Computed values

crystal	system	method	remark	result
C on O's site with added H near the interface of amorphous SiO2 on amorphous InGaZnO4 (model 2)	1.7 Å into the amorphous SiO2 from interface 1	HSE06	one site in one model; the passivant doesn't stay bonded at the defect; includes a wider rearrangement of the stack; an unsure charge correction; this method missed its lab check	thermodynamic charge-state transition energy (+4/+1) measured from the valence band top of amorphous InGaZnO4 1.54 eV
near-interface N_O plus F in an a-Al2O3/a-InGaZnO4 stack	d_int = 6.5 Å (in a-InGaZnO4, from interface #1)	HSE06	one site in one model; a metastable level; includes a wider rearrangement of the stack; its depth differs with its charge; this method missed its lab check	thermodynamic charge-state transition energy (+3/+2) measured from the valence band top of amorphous InGaZnO4 1.58 eV; thermodynamic charge-state transition energy (-1/-2) measured from the valence band top of amorphous InGaZnO4 1.34 eV
C on O's site with added H near the interface of amorphous HfO2 on amorphous InGaZnO4	6.1 Å into the amorphous InGaZnO4 from interface 1	TASK	one site in one model; one charge is only metastable; the glass itself may hold the carrier; the passivant doesn't stay bonded at the defect; includes a wider rearrangement of the stack; an unsure charge correction; its depth differs with its charge; the same calculation in HSE06 missed its lab check	thermodynamic charge-state transition energy (+7/+5) measured from the valence band top of amorphous InGaZnO4 2.61 eV; thermodynamic charge-state transition energy (+5/+4) measured from the valence band top of amorphous InGaZnO4 3.42 eV